trigonal Ga2ScAsO6 [P-3]
functional: r²SCAN
electronic permittivity: 3.91

monoclinic CsSbO2 [C2/c]
functional: HSE
electronic permittivity: 3.19
lowest optical vibration at Γ: 40 cm⁻¹
highest vibration at Γ, with the longitudinal shift: 671 cm⁻¹

trigonal W2BaLi2O8 [P-3]
functional: r²SCAN
electronic permittivity: 2.65
lowest optical vibration at Γ: 52 cm⁻¹
highest vibration at Γ, with the longitudinal shift: 1026 cm⁻¹

triclinic ZrS3C2N2 [P-1]
functional: r²SCAN
electronic permittivity: 4.65
lowest optical vibration at Γ: 34 cm⁻¹
highest vibration at Γ, with the longitudinal shift: 2149 cm⁻¹
total width of the hyperbolic ranges: 448 cm⁻¹
lowest polar vibration: 34 cm⁻¹

cubic Pb3CaBr8 [P-43m]
functional: r²SCAN
electronic permittivity: 4.65

triclinic Be2MgF6 [P1]
functional: r²SCAN
electronic permittivity: 1.76
lowest optical vibration at Γ: 81 cm⁻¹
highest vibration at Γ, with the longitudinal shift: 1038 cm⁻¹

monoclinic HfCeO4 [P21]
functional: r²SCAN
electronic permittivity: 5.98
lowest optical vibration at Γ: 79 cm⁻¹
highest vibration at Γ, with the longitudinal shift: 710 cm⁻¹
mean frequency of the polar vibrations: 155 cm⁻¹

Bi(CO3)F [Fdd2]
functional: HSE
electronic permittivity: 2.24
lowest optical vibration at Γ: -40 cm⁻¹
highest vibration at Γ, with the longitudinal shift: 1583 cm⁻¹